IrAl2 (P4/mmm) by PET-OMat-S (machine-learned potential) -> cell volume per atom 17.3 Å³/atom
Co3Pt2Pd (#123), ε_[110] = +1.6%, uniaxial by SevenNet-l3i5 (machine-learned potential) -> cell volume per atom 13.6 Å³/atom
ordered LiTa0.5Nb0.5O3 (#146), R3 configuration, 40% heteroatomic pairs by LDA -> cell volume per atom 10.7 Å³/atom
InGa2P3 (#156), -3.6% equibiaxial strain in (11-20) by PET-OMAD-S (machine-learned potential) -> cell volume per atom 20.9 Å³/atom